Calculated properties

[PET-OMat-S (machine-learned potential)] Mn3Pb in #221 (remark: not the ground state): polycrystalline P-wave velocity = 3.043 km s⁻¹, polycrystalline transverse sound velocity = 1.991 km s⁻¹, ΘD (elastic) = 254.0 K
[PET-OMat-S (machine-learned potential)] TaAu3 in Pmmn: E_form = -0.04 eV/atom
[HSE06 hybrid DFT] MgCdRh8Zn4Si2 in #139, under +4.5% shear between [001] and [100]: computed E_gap = 0.00 eV
[HSE06 hybrid DFT] ScInAl2O6 in P-3m1: computed E_gap = 4.63 eV
[r²SCAN+D3(BJ)] Au2AlBSe4 in #82: computed E_gap = 0.73 eV
[GFN1-xTB (tight binding)] PtS (platinous sulfide) in #225: electronic DOS in a window of about ±0.2 eV centered on the Fermi energy = 0.637 states/eV per atom, average Fermi velocity = 8.194 10⁵ m/s, ΔE relative to P42/mmc = 294.2 meV/atom
[DFT (PBEsol)] CsCNS in #57: ρ_calc = 3.072 g cm⁻³, mean nearest-neighbour distance = 1.810 Å, lattice parameter along the a axis = 6.991 Å, unit-cell parameter b = 7.003 Å, c = 8.436 Å, average distance from the Cs site to its 4 nearest neighbors = 3.253 Å [experiment: CsCNS (orthorhombic, Pnma): density 2.98 g/cm³]
[HSE06 hybrid DFT] K3Li2Nb5O15 in #127, +3% biaxial strain in (110), no Poisson relaxation: electron effective mass = 0.53 mₑ